First-principles data

According to DFT (PBEsol), Ag2AsOF5 (Imm2, orthorhombic) has an enthalpy of formation of -1.43 eV atom⁻¹.
At the DFT (r2SCAN) level, GaAl2P2Sb (Imm2) shows an enthalpy of formation of -0.47 eV atom⁻¹.
At the DFT (PBEsol) level, Ga4AlAsBi4 (R3m, rhombohedral) shows an enthalpy of formation of 0.03 eV atom⁻¹.
At the N12 level, AgGeSeF (P4/nmm) shows an enthalpy of formation of -0.72 eV atom⁻¹.
At the MACE-MPA-0 (machine-learned potential) level, SrSc2HfO6 (R-3) shows an enthalpy of formation of -3.56 eV atom⁻¹.
According to PET-OMAD-S (machine-learned potential), W2NbCN2 (Amm2, orthorhombic) has an enthalpy of formation of -0.52 eV atom⁻¹.
At the PET-OMat-S (machine-learned potential) level, LiHfIrSn intermetallic (F-43m, cubic) shows an enthalpy of formation of -0.75 eV atom⁻¹.
According to DFT (PBEsol), the scandium ruthenium gallium germanide Sc3RuGa3Ge2 (P-62m, hexagonal) has an enthalpy of formation of -0.75 eV atom⁻¹.
At the DFT (PBEsol) level, the palladium copper nitride PdCu3N (Pm-3m, cubic) shows an enthalpy of formation of 0.06 eV atom⁻¹.
At the RPA@r2SCAN level, CrVO4-type InPO4 (Cmcm) shows an enthalpy of formation of -2.18 eV atom⁻¹.
At the PET-MAD-S 1.6 (machine-learned potential) level, Ag2TiCl6 (R-3) shows an enthalpy of formation of -1.29 eV atom⁻¹.
According to PET-OMat-S (machine-learned potential), MgZn8 intermetallic (I4/mmm, tetragonal) has an enthalpy of formation of -0.02 eV atom⁻¹.
At the r2SCAN+rVV10 level, the barium cadmium fluoride Ba2CdF6 (Immm, orthorhombic) shows an enthalpy of formation of -3.60 eV atom⁻¹.
According to hybrid DFT (HSE06), defect chalcopyrite CdAl2Se4 (I-4) (remark: doubtful: it includes the strain energy of another functional's geometry) has an enthalpy of formation of -0.96 eV atom⁻¹.
At the MACE-MPA-0 (machine-learned potential) level, the cobalt aluminum silicide Co4Al3Si (P4/mmm, tetragonal) shows an enthalpy of formation of -0.59 eV atom⁻¹.
At the r2SCAN+D3(BJ)-ATM level, MgIn2GeN4 (I-42m) shows an enthalpy of formation of -0.42 eV atom⁻¹.
According to PET-MAD-S 1.6 (machine-learned potential), ZnTiGa2 intermetallic (P4/mmm, tetragonal) has an enthalpy of formation of -0.40 eV atom⁻¹.
According to DFT (LDA), WNbFe intermetallic (Imma, orthorhombic) (remark: doubtful: it includes the strain energy of another functional's geometry) has an enthalpy of formation of 0.25 eV atom⁻¹.
Experimentally, VS (phase not stated) has a formation enthalpy of -188 kJ/mol (298 K). According to DFT (r2SCAN), the vanadium sulfide VS (P-6m2, hexagonal) has an enthalpy of formation of -1.01 eV atom⁻¹.
At the hybrid DFT (HSE06) level, the strontium lanthanum zirconium oxide SrLa2ZrO6 (R3, rhombohedral) shows an enthalpy of formation of -3.47 eV atom⁻¹.
According to hybrid DFT (HSE06), ordered InP0.25As0.25Sb0.5 (Amm2, orthorhombic) has an enthalpy of formation of -0.25 eV atom⁻¹.
At the DFT (LDA) level, the molybdenum nickel silicide MoNiSi2 (P4/nmm, tetragonal) shows an enthalpy of formation of -0.57 eV atom⁻¹.
As measured, Bi2Te3 (R-3m) has a formation enthalpy of -77.4 kJ/mol (298 K). At the rVV10 level, the bismuth telluride Bi2Te3 (Pnma, orthorhombic) shows an enthalpy of formation of -0.17 eV atom⁻¹.
As measured, As2S3 (P21/c) has a formation enthalpy of -85.8 kJ/mol (α, orpiment, 298.15 K). At the r2SCAN+D3(BJ) level, orpiment (As2S3) (P2_1/c, monoclinic) shows an enthalpy of formation of -0.24 eV atom⁻¹.